Simulation summary

We ran PBEsol on the (11-20) surface of Si3GeSn2 (P3m1) (6.1 Å film, hydrogen-capped) and found that its electron affinity is 3.4 eV.
We ran revPBE+D3(BJ) on the (100) surface of Cd2ZnTe3 (I-4m2) (4.5 Å thick layer) and found that its electron affinity is 2.8 eV.
When a sheet of Bi2Te3 is calculated with AM05, the electron affinity is 4.2 eV.
We ran PBE+U on the (010) surface of TiGeO4 (Cmmm) (6.4 Å thick layer) and found that its electron affinity is 5.5 eV.
When an isolated sheet of ordered MoS1.5Se0.5 is calculated with WC, the electron affinity is 4.2 eV.
When the (100) surface of Li2LuCl5 (I4/m) (12.1 Å thick layer) is calculated with RPBE, the electron affinity is 3.7 eV.
We ran LDA on a (001) film of PbSe (about 9 Å thick, with Ge for the outermost Pb) and found that its electron affinity is 4.8 eV.
When the (101) surface of CdIn2Se4 (cadmium indium selenide) (I-42m) (15.5 Å thick layer) is calculated with PBE+D3, the electron affinity is 4.8 eV.
When the (11-20) surface of Li4PCl (R-3m) (4.2 Å film) is calculated with PBE, the electron affinity is 2.2 eV.
When an isolated sheet of ordered WS1.5Se0.5 (Cm) (1 monolayer) is calculated with PBE+D3(BJ) (remark: doubtful), the electron affinity is 3.5 eV.
When the (110) surface of rutile germanium(IV) oxide (P4_2/mnm) (9.4 Å thick layer) is calculated with revPBE+D3, the electron affinity is 6.2 eV.
We ran PBE on the (100) surface of alpha-cristobalite-like CO2 (P41212) (8.0 Å film) and found that its electron affinity is 3.4 eV.